compound; space group; system; functional; remark; result; measured
InFeB2O6; R-3; Zn substituting for In, 1 in 4; r²SCAN; not the ground state; "total spin moment per cell 19 Bohr magnetons; largest local magnetic moment (spin contribution) 4.106 Bohr magnetons"; -
(110) tetragonal Fe4Co3PtNi2 surface; P4mm, No. 99; 8.0 Å film; HSE06; -; net magnetic moment μ 2.02 Bohr magnetons per atom; -
orthorhombic Mg2ZnO3; Ama2, No. 40; neutral interstitial magnesium, 24-atom cell; rev-vdW-DF2; -; "computed max. energy gap near EF 2.567 eV; computed energy separation between the highest filled and lowest empty states 2.567 eV"; -
trigonal CsMnO6At; P312, No. 149; -; BEEF-vdW; -; largest local magnetic moment (spin contribution) 2.585 Bohr magnetons; -
(11-20) trigonal Hf3ZrBi2As2 surface; P3m1, No. 156; 9.8 Å film; r²SCAN; -; "mean nearest-neighbour (NN) spacing 2.669 Å; slab thickness between the outermost nuclei 8.662 Å; smallest interatomic separation 2.540 Å"; -
orthorhombic CeCoSi2; Cmcm, No. 63; substitutional germanium impurity at the silicon site (3-fold site), 1 in 16; r²SCAN; doubtful: two programs disagree under PBEsol; average DOS within approximately ±0.4 eV of the Fermi level 1.188 states/eV per atom; -
orthorhombic Au6Ag5Cu; Immm, No. 71; neutral vacant gold site (next to 6 Ag, 4 Au and 2 Cu), 36-atom cell, from the pure elements; PBEsol; -; energy of formation 1.14 eV; -
hexagonal Pt5Al; P-62m, No. 189; -; r²SCAN; -; enthalpy of formation -0.40 eV per atom; -
(001) tetragonal mercury sulfide surface; P4_2/mnm, No. 136; 12.5 Å film; HSEsol+SOC; -; computed band gap 1.23 eV; bulk HgS (P3121): band gap 2.1 eV (red form)
trigonal Ti5Ge3; P-31m, No. 162; substitutional tin impurity at the germanium site, 1 in 18; r²SCAN; -; average DOS within approximately ±0.4 eV of the Fermi level 0.684 states/eV per atom; -
monoclinic Li4Sr3Si2N6; C2/m, No. 12; neutral vacant lithium site, 45-atom cell, from the pure elements; r²SCAN; -; energy of formation 2.24 eV; -
Zr4ZnGaC2; P-6m2; -; r²SCAN+SOC; doubtful: it includes the strain energy of another functional's geometry; enthalpy of formation -0.74 eV per atom; -
tetragonal La2Pd4AgSi3; P-4m2, No. 115; substitutional lithium impurity at the palladium site (site 2 of 3), 1 in 16; PBEsol; -; average DOS within approximately ±0.4 eV of the Fermi level 0.578 states/eV per atom; -
tetragonal Zr2Cu2Si2AsP; P4mm, No. 99; substitutional manganese impurity at the copper site, 1 in 8; PBEsol+DMFT; -; "largest screened d-shell local moment in the paramagnetic phase 2.770 Bohr magnetons; largest instantaneous d-shell magnetic moment 3.055 Bohr magnetons"; -
tetragonal Zr5Ti4Ir4; I4/m, No. 87; -; PBEsol; -; "average DOS within approximately ±0.4 eV of the Fermi level 1.019 states/eV per atom; VRH shear modulus G 42.44 GPa; VRH-averaged elastic modulus E 116.9 GPa; c11 196.4 GPa; c12 143.6 GPa; c13 134.6 GPa"; -
V2MnPd8; -; film, in (100) orientation,, about 13 Å thick (on the ordered crystal's own axes); HSE12s; -; net magnetic moment μ 0.88 Bohr magnetons per atom; -
cubic HfVCo4; F-43m, No. 216; neutral vacant hafnium site, 24-atom cell; PBEsol+DMFT; -; "largest screened d-shell local moment in the paramagnetic phase 0.439 Bohr magnetons; largest instantaneous d-shell magnetic moment 2.025 Bohr magnetons"; -
Fe4Si7Ge; Imm2; -; PBEsol; -; enthalpy of formation -0.23 eV per atom; -
monoclinic Cu8Al3; C2/m, No. 12; -; EAM (force field); -; volume per atom 12.3 Å^3/atom; -
tetragonal Sc2Ag3; I4/mmm, No. 139; substitutional cadmium impurity at the silver site (next to 9 Ag and 5 Sc), 1 in 15; vdW-DF-C09; doubtful: it includes the strain energy of another functional's geometry; substitution energy 0.02 eV; -
triclinic ZnHg2Se3; P1, No. 1; -; PET-OMat-S+D3(BJ) (machine-learned potential); -; volume per atom 24.1 Å^3/atom; -
(110) monoclinic YAu3Ga2 surface; C2/m, No. 12; 8.5 Å film; HSE06; -; E_vac − EF 3.94 eV; -
(010) orthorhombic PuOsB4 surface; Cmmm, No. 65; 14.1 Å film; PBEsol; not the ground state; "mean nearest-neighbour (NN) spacing 1.986 Å; slab thickness between the outermost nuclei 13.09 Å; smallest interatomic separation 1.742 Å"; -
(110) orthorhombic Pd3CuZn surface; Cmcm, No. 63; 7.9 Å film; HSE12s; -; computed band gap 0.00 eV; -